Simulation summary

When MgCdZn2S4 (Amm2, #38) is calculated with vdW-DF-cx (remark: doubtful: it includes the strain energy of another functional's geometry), the heat of formation is -1.0 eV/atom.
We ran mBEEF on HfPtSn2S8 (C2/m) (remark: doubtful: it includes the strain energy of another functional's geometry) and found that its heat of formation is -0.7 eV/atom.